compound & space group & theory & remark & θ_D from the mean sound velocity [K] \\
\hline
orthorhombic WV3C4 & #38 & DFT (PBEsol) & - & 430.1 \\
monoclinic Na4GaCl5 & #12 & PET-MAD-S 1.6 (machine-learned potential) & - & 277.7 \\
tetragonal BaCa2Y & #123 & DFT (PBEsol) & - & 175.6 \\
orthorhombic ordered Hf0.25Ti0.75C & #65 & DFT (PBEsol) & - & 757.0 \\
SrScZn4 & Pmmm & r2SCAN meta-GGA & - & 287.6 \\
W3NbC4 & Amm2 & DFT (PBEsol) & - & 629.2 \\
monoclinic LaY3Te4F4 & #10 & DFT (PBEsol) & - & 217.1 \\
tetragonal ordered Mg0.5Cd0.25Zn0.25Se & #111 & DFT (PBEsol) & - & 226.1 \\
tetragonal CoGa2Se4 & #121 & PET-OMat-S (machine-learned potential) & - & 241.4 \\
tetragonal Hf2AgCu & #99 & DFT (PBEsol) & - & 279.1 \\
tetragonal CsLiCdTe2 & #119 & DFT (PBEsol) & - & 160.6 \\
rhombohedral Cs2SnHgCl6 & #148 & r2SCAN meta-GGA & - & 155.9 \\
tetragonal Ag4TiS4 & #121 & DFT (PBEsol) & - & 201.9 \\
orthorhombic Cu3TiS2Te2 & #35 & DFT (PBEsol) & - & 225.3 \\
orthorhombic CaFeOS & #36 & MACE-MPA-0 (machine-learned potential) & doubtful: it relaxed to a cell whose proportions differ from the given one's by over 8% & 338.8 \\
tetragonal ordered CuIn0.5Al0.5Te2 & #121 & DFT (PBEsol) & - & 219.2 \\
rhombohedral ordered Sn0.375Si0.625 & #160 & DFT (PBEsol) & - & 288.7 \\
monoclinic rubidium carbodiimide & #12 & DFT (PBEsol) & - & 212.8 \\
trigonal calcium metatantalate & #162 & r2SCAN meta-GGA & - & 399.0 \\
tetragonal AuCuAl2Te4 & #121 & DFT (PBEsol) & - & 206.6 \\
orthorhombic Re4CoNiSn6 & #71 & SevenNet-0 (machine-learned potential) & - & 166.5 \\
triclinic CsSiS3 & #2 & DFT (PBEsol) & - & 215.4 \\
Zr4Nb4SnGe3 & Amm2 & PET-OMat-S (machine-learned potential) & - & 336.1 \\
orthorhombic Be2SiCN4 & #24 & PET-MAD-S 1.6 (machine-learned potential) & - & 1309 \\